DFT results

With PBE0-D3(BJ)/SMD//B3LYP-D4, we obtain for the Si(NHSiH3)3-NH2 + NH3 reaction in water (Si–N bond breaking, silicon nitride cluster model) (explicit solvation by 3 further H2O, 1 mol dm⁻³ etchant, by an associative mechanism) (remark: this method missed its lab check) a Gibbs energy of the reactant complex relative to the separated reactants (25 °C) of 17.4 kJ/mol, a Gibbs energy of the first transition state relative to the separated reactants (Si-O forms and H transfer, 25 °C) of 63.2 kJ/mol, a Gibbs energy of the first intermediate relative to the separated reactants (adduct, 25 °C) of 63.3 kJ/mol, a Gibbs energy of the second transition state relative to the separated reactants (H transfer, 25 °C) of 63.3 kJ/mol, a Gibbs energy of the second intermediate relative to the separated reactants (adduct, 25 °C) of 11.2 kJ/mol and a Gibbs energy of the third transition state relative to the separated reactants (Si-N forms, 25 °C) of 72.7 kJ/mol.

With r²SCAN ΔSCF on r²SCAN+rVV10 geometries, we obtain for a Zn atom (in CH3O3Zn; bonded to 2 O, and to 2 O of the surface) of the adsorbed product of the step O-ZnMe* + O3 → O-Zn(OOOMe)* (earlier: ZnMe2 binds at O-H and loses Me as CH4) on (101) surface of α-cristobalite SiO2 with a single-silanol density of 4.9 nm⁻² (surface coverage 0.61 nm⁻²) (remark: its lab check passed, but had no case like this; its calibration, in a metal, may not carry over; the product may have lower forms) a core-level Zn 2p3/2 binding energy (from the vacuum level of the adsorbate-free surface, calibrated to one measured line) of 1028.23 eV.

With r2SCAN, we obtain for an H atom (neighbours Ga at 1.55 Å (which has 3 O), Ga at 1.92 Å (4 O); nearest O at 2.23 and 2.52 Å) at interstitial H (charge -1; as H on metal; nearest metals Ga at 1.6 Å, Ga at 1.9 Å, Zn at 3.1 Å, In at 3.1 Å and Ga at 3.4 Å) in amorphous In-Ga-Zn oxide (In:Ga:Zn = 2:1:2) (remark: such values missed their lab check, which had only other elements; a learned potential made the glass; usually not the lowest form at this charge; includes a lasting rearrangement of the glass) a quadrupole coupling C_Q of ²H of 0.083 MHz and a field-gradient asymmetry η of 0.25.

Calculations on the point defect N_{O} in rocksalt magnesium monoxide (M_tot = 1 μ_B at q = 0, M_tot = 0 μ_B at q = -1) with DD-r²SCAN (remark: the carrier changes its orbital on the way; from an extrapolated curve; such barriers missed their lab check, and real ones can be far lower) yield a classical capture barrier from the configuration-coordinate curves (hole capture at charge -1) of 1.02 eV.

Calculations on wz-GaN:Mg,Sn with 12.5% Mg and 12.5% Sn as percentages of all cation sites (fully relaxed, one Ga36Mg6Sn6N48 SQS, lowest unconstrained polarization switching pathway found for 48 f.u.) with HSE06 on r²SCAN+rVV10 geometries (remark: not checked against measurements) yield a switching barrier of 91.5 meV per formula unit.

Calculations on a free-standing 1.75 nm thick (001) film of Ni2Si (dinickel silicide) (No. 62) (slab of 30 atomic planes cleaved to leave Ni 0.64 Å above the underlying Si plane on each face, conduction along [100] at 300 K) with PBEsol on rescaled r²SCAN geometries (remark: not checked against measurements) yield a ballistic conductance per width (Fermi level shifted by -0.2 eV) of 9.65 G₀/nm, a ballistic conductance per width (Fermi level shifted by -0.1 eV) of 10.4 G₀/nm, a ballistic conductance per width (Fermi level shifted by +0.1 eV) of 10.6 G₀/nm and a ballistic conductance per width (Fermi level shifted by +0.2 eV) of 11.5 G₀/nm.

Calculations on a perovskite (BaTiO3)_8 cell with 1 O missing and Na occupying 2 of the Ba positions (most favorable arrangement found, cell and ions relaxed, space group Pm, pseudo-cubic axes with a ≤ b ≤ c, monodomain fixed-strain response at 0 K) with PBEsol (remark: the same calculation in r2SCAN+rVV10 missed its lab check; a very soft mode makes the permittivity uncertain along one axis; the cell is polar, so this may be a frozen ferroelectric's response) yield a lowest principal static permittivity of 26.2, a middle principal static permittivity of 59.0 and a highest principal static permittivity of 398.

Calculations on Sn–O bond cleavage by F⁻ in the tin silicate cluster model Sn(OH)3-OSi(OH)3 in aqueous solution (with 3 extra explicit water molecules and 1 M etchant, route where the new group first attaches to the metal) with ωB97M-V/SMD//B3LYP-D4 (remark: this method missed its lab check; the change with temperature is unreliable; the metal has fewer neighbors than in many solids, so may react far more easily than its film; the metal may hold too few waters; ωB97M-V's barriers on metals are below measured ones; forms with a further bridge, which can be much lower, were left out) yield a Gibbs energy barrier at 80 °C (largest rise from the reactants or any minimum reached first) of 43.6 kJ/mol and a log10 of the Eyring rate per bond in s⁻¹ (80 °C, 1 mol/L of etchant) of 6.4.

Calculations on one Pd adatom on a bare (010)-oriented NiSi surface (Pnma cell with its shortest axis along b) with transition-state theory on r²SCAN+rVV10 (remark: this method missed its lab check on barriers; a lower route may have been missed; probably depends on the cell's size; the thin slab distorts; the surface is metastable, as it has a lower form) yield a rate per path of hopping in the easiest direction (25 °C) of 600 s⁻¹, a rate per path of hopping in the easiest direction (100 °C) of 55000 s⁻¹, a rate per path of hopping in the easiest direction (250 °C) of 9.4e+06 s⁻¹ and a rate per path of hopping in the easiest direction (400 °C) of 1.6e+08 s⁻¹.

Calculations on the surface reaction SiCl4_ad → SiCl3_ad + Cl_ad on Si-terminated Mo3Si(110) in the presence of 7.4 coadsorbed Br per nm² (slab area 1.35 × 10⁻¹⁴ cm² per cell) with harmonic transition-state theory on RPBE//rev-vdW-DF2 (remark: the saddle has no imaginary mode on a rigid slab; the layer rearranges into a higher form than its reference, and a lower one may exist; a lower path may have been missed; may be too fast, as any rise to the separated fragments isn't counted; the reactant is unbound in this method, so this means little) yield a log10 of the forward rate constant in s⁻¹ (200 °C) of -28.1, a log10 of the forward rate constant in s⁻¹ (300 °C) of -21.1 and a log10 of the forward rate constant in s⁻¹ (400 °C) of -16.2.

Calculations on the elementary step IrO(CH2CHCH2)* + * → Ir(CH2CHCH2)* + O* on Ir(100) with harmonic transition-state theory on optB88-vdW//rev-vdW-DF2 (remark: the same calculation in rev-vdW-DF2 missed its lab check on barriers) yield a log10 of the forward rate constant in s⁻¹ (200 °C) of 5.4, a log10 of the forward rate constant in s⁻¹ (300 °C) of 6.7, a log10 of the forward rate constant in s⁻¹ (400 °C) of 7.7 and a log10 of the backward rate constant in s⁻¹ (300 °C, per site at unit coverages) of 6.0.

Calculations on a single Pb adatom on monolayer WSe2 with r²SCAN+rVV10 yield a distance to the nearest Se atom (at the easiest hop's saddle) of 3.20 Å, a height above the clean surface's outermost atom (at the easiest hop's saddle) of 2.71 Å, a Bader charge (at the easiest hop's saddle) of 0.20 e and a magnitude of its Hirshfeld spin moment (at the easiest hop's saddle) of 1.48 μB.

With r2SCAN, we obtain for a Ga atom (bonded to 5 O; 2.50 Å from the defect) at an O vacancy with one H 3.0 Å away (charge -1; as H on metal; the missing O was bonded to 3 Ga; the metals nearest to the vacant site are Ga at 1.0 Å, Ga at 1.8 Å, Ga at 2.5 Å, Ga at 3.0 Å and Ga at 3.2 Å) in amorphous Ga2O3 (remark: such values missed their lab check; a learned potential made the glass; metals trap two of the electrons; includes a lasting rearrangement of the glass) a quadrupole coupling C_Q of ⁷¹Ga of -12.9 MHz and a field-gradient asymmetry η of 0.32.

Calculations on Bi on As's site at the Ga core of the Frank partial of vacancy type in GaAs (gallium monoarsenide) (No. 216) (b = 1/3⟨111⟩, line direction ⟨110⟩, stacking fault on (111), lowest-energy core structure found, one defect per 16.0 Å of dislocation line) with HSE06 on r²SCAN geometries (remark: the same calculation in r2SCAN missed its lab check in Si) yield a binding energy to the dislocation (positive if they attract, charge 0) of 0.73 eV.

Calculations on the point defect B_{O} in inverse spinel dizinc stannate (No. 91) (Wyckoff site 8d, coordinated by 2 Zn and 2 Sn at an average distance of 2.11 Å) with r2SCAN (remark: this charge state isn't settled) yield a Bader charge of the B atom (defect charge +1) of 1.39 e.

With optB88-vdW//rev-vdW-DF2, we obtain for the reaction CHOH* → COH* + H* on Al/Ru-terminated RuAl(110) (remark: the same calculation in rev-vdW-DF2 missed its lab check; the saddle is mainly another motion than the bond's breaking) an activation barrier from the adsorbed reactant of 0.37 eV.

Calculations on vacancy-compensated, anion-doped Pca2₁ HfO2 with N on 3.12% of anion sites and 1.56% of O sites empty ((001) layer strained -2% along both in-plane axes, Hf32O61N2 cell, single ferroelectric domain, long axis labeled 1, polarized along axis 3 relative to the fluorite structure) with PBEsol (remark: not checked against measurements) yield an elastic constant C11 of 455 GPa, an elastic constant C22 of 405 GPa, an elastic constant C33 of 431 GPa, an elastic constant C23 of 155 GPa, an elastic constant C13 of 146 GPa and an elastic constant C12 of 201 GPa.

With HSE06, we obtain for the O_{N}-Mn_{Ga} complex in wurtzite gallium mononitride (No. 186) (charge 0, spin 5/2, about Cs symmetry, nucleus: Ga with 4 N at 1.92 to 1.96 Å, 3.17 Å from the atom with the most spin, mean of 2 alike) (remark: the isotropic part lacks core polarization) an isotropic ⁶⁹Ga hyperfine coupling a of 7.53 MHz and an axial ⁶⁹Ga hyperfine coupling b (A∥ = a + 2b) of 0.64 MHz.

With PW6B95-D3(BJ)//ωB97X-D3(BJ), we obtain for the gas-phase ligand exchange Ir(acac)3 + BH3 → IrH(acac)2 + BH2OC(CH3)(CHC(CH3)(O)) (acac: acetylacetonate) (remark: not checked against measurements) a reaction enthalpy at 298 K of -111.8 kJ/mol.

Calculations on the recoil ejection of Hf from the surface of uncovered amorphous HfO2 surface (kick along the outward normal to the Hf atom, which has 5 Hf-O bonds to the surface and lies 1.85 Å below the highest atom, 1.19 nm² cell at 0 K, one trajectory after a recoil of 19.41 eV, the departing fragment being the kicked atoms with any ligands that hung on them, less any that have broken away) with r²SCAN molecular dynamics (remark: may be off, as the trajectory didn't conserve energy well; a learned potential made the glass) yield a magnetic moment within the departing fragment's atomic spheres (at 13.03 fs) of 0.00 μB, a magnetic moment within the departing fragment's atomic spheres (at 23.82 fs) of 0.00 μB, a magnetic moment within the departing fragment's atomic spheres (at 38.51 fs) of 0.00 μB, a magnetic moment within the departing fragment's atomic spheres (at 54.97 fs) of 0.00 μB, a magnetic moment within the departing fragment's atomic spheres (at 72.49 fs) of 0.00 μB and a magnetic moment within the departing fragment's atomic spheres (at 98.27 fs) of 0.00 μB.

Calculations on the reaction Ti(CH3)2Cp2* → Ti(CH3)2(Cp)* + (Cp)* on Si-terminated C54-TiSi2(111) precovered with 2.8 (Cp) per nm² (slab area 1.82 × 10⁻¹⁴ cm² per cell) with rev-vdW-DF2 yield a Ti-C distance in the transition state (breaking bond) of 3.30 Å, a magnitude of the transition state's imaginary frequency (rigid slab) of 21 cm-1, a net Bader charge on the adsorbate in the transition state of -0.18 e and a zero-point correction to the forward barrier of -0.06 eV.

With r²SCAN on HSE06 geometries, we obtain for Al on Zr's site next to W on Hf's site in HfZrO4 (Pc) (polar orthorhombic phase, Hf and Zr in alternate (001) planes, charge +2, spin 1/2, about C1 symmetry, nucleus: Zr with 7 O at 2.06 to 2.30 Å, 3.64 Å from the atom with the most spin) a quadrupole coupling eQVzz/h of ⁹¹Zr of -17.1 MHz and a net spin on the atom (in its Voronoi cell) of -0.001 electrons.

Calculations on the reaction HF(g) → HF(surface, split or whole) on 4H-SiC(000-1), with one H on each top C atom, after adsorbing 2.0 HF per nm² (0.98 nm² cell) with RPA@PBEsol//r²SCAN+rVV10 (remark: r2SCAN+rVV10 missed its lab check on metals; a rebuilt layer, which a real surface needn't reach; on the hexagonally stacked one of this polytype's two terraces) yield a mean reaction energy (from zero up to this coverage) of -0.70 eV.

Calculations on V (vanadium metal) (No. 229) ([111] tensile deformation with full transverse and shear relaxation) with r2SCAN (remark: past the first instability in r2SCAN) yield a transverse strain (along [1-10], at 42.5% tensile strain) of -10.5 %.